First-principles data

[r²SCAN] InGaZnO4 (amorphous, low density, 4.75 g/cm³), O atom (bonded to 1 Ga and 2 Zn at 1.81 to 1.98 Å), no defects, quench #1 (remark: such values missed their lab check; a learned potential made the glass): ¹⁷O NMR quadrupolar coupling parameter C_Q = 5.22 MHz, quadrupolar asymmetry = 0.56